Computed values

Within r2SCAN meta-GGA, Fe5Ir7 [#65] is found to have a density of 16.78 g/cm^3, a signed distance to the hull of all other phases (positive above) of 112 meV atom⁻¹, a cohesive energy per atom of 6.16 eV atom⁻¹ and a DOS at EF of 0.71 per eV per atom.

Na2HgO2 [#139] was studied in r2SCAN meta-GGA, where its density equals 6.06 g/cm^3, its signed distance to the hull of all other phases (positive above) equals -143 meV atom⁻¹ and its cohesive energy per atom equals 2.87 eV atom⁻¹.